{"compound": "BaO6Te2", "space_group": "#63", "system": "interstitial hydrogen atom (H_{i}), in the growth that favours it most", "method": "r²SCAN with HSE06 band edges", "remark": "further charges may be stable", "defect formation energy at the valence band maximum (q = +1) [eV]": -1.64, "defect formation energy at the valence band maximum (q = -1) [eV]": 3.22}
{"compound": "α-O6P2Zn", "system": "dysprosium substitutional on zinc (DyZn), in the growth that favours it most", "method": "r²SCAN with HSE06 band edges", "defect formation energy at the valence band maximum (q = +1) [eV]": -2.57, "defect formation energy at the valence band maximum (q = 0) [eV]": 3.47, "defect formation energy at the valence band maximum (q = -1) [eV]": 7.87}
{"compound": "stannite CuGaSe4Zn2", "system": "zinc vacancy (VZn), in the growth that favours it most", "method": "r²SCAN with HSE06 band edges", "remark": "further charges may be stable", "defect formation energy at the valence band maximum (q = +2) [eV]": 2.67, "defect formation energy at the valence band maximum (q = -1) [eV]": 1.99, "defect formation energy at the valence band maximum (q = -2) [eV]": 2.39}
{"compound": "tetragonal BiClO", "system": "tin substitutional on bismuth (SnBi), in the growth that favours it most", "method": "r²SCAN+rVV10 with HSE06 band edges", "defect formation energy at the valence band maximum (q = +1) [eV]": -0.91, "defect formation energy at the valence band maximum (q = 0) [eV]": 1.10, "defect formation energy at the valence band maximum (q = -1) [eV]": 3.13}